Calculations on Pb2TeI2 (space group R-3m, rhombohedral) (wavelength: 630, thickness: 500, diameter: 5, bias: 0, gap: HSE06, bands: semilocal) with HSE06, with r²SCAN's spin-orbit correction yield a calculated absorber energy bandgap (E_g) in the photodiode of 1.09 eV.
With r²SCAN+rVV10, we obtain for CsRbCdSnTe4 (space group I222, orthorhombic) a modulus of elasticity in shear of 11 GPa and a Young's modulus E of 28 GPa.